With PBE, we obtain for a 2D sheet of Ge4H a calculated energy band gap of 0.24 eV.